Simulation summary

Calculations on a Li atom occupying an Al lattice site (LiAl) in wurtzite aluminum nitride (charge -1, spin 1/2, about C3v symmetry, nucleus: N with 3 Al at 1.82 to 1.85 Å and 1 Li at 1.95 Å, 3.34 Å from the atom with the most spin, mean of 3 alike) with HSE (remark: the sign means little, as η is near 1) yield a ¹⁴N NQCC of -0.59 MHz and a η_EFG of 0.92.
Calculations on a complex of a Li atom occupying a Ga lattice site and a F atom occupying a N lattice site (LiGa–FN) in alpha-gallium(III) nitride (charge +1, spin 1/2, about Cs symmetry, nucleus: N with 4 Ga at 1.95 to 1.96 Å, 3.0 Å from the atom with the most spin, mean of 2 alike) with r2SCAN on HSE06 geometries yield a ¹⁴N NQCC of 0.29 MHz and a local spin population from Voronoi analysis of 0.050 electrons.
With r2SCAN on HSE06 geometries, we obtain for Ir in an interstitial position (Ir_i) in β-silicon nitride (P63/m) (charge +1, spin 1, about S6 symmetry, nucleus: N with 3 Si at 1.76 Å and 1 Ir at 2.46 Å, 2.46 Å from the atom with the most spin, mean of 6 alike) a ¹⁴N NQCC of -1.10 MHz and a local spin population from Voronoi analysis of 0.074 electrons.
Calculations on a complex of H in an interstitial position and a Mg atom occupying a B lattice site (H_i–Mg_B) in cubic boron nitride (charge -1, spin 1/2, about C3v symmetry, nucleus: N with 3 B at 1.50 to 1.51 Å and 1 Mg at 1.85 Å, 2.0 Å from the atom with the most spin, mean of 3 alike) with r2SCAN on HSE06 geometries (remark: this charge is never the stable one) yield a ¹⁴N NQCC of -3.38 MHz and a local spin population from Voronoi analysis of 0.049 electrons.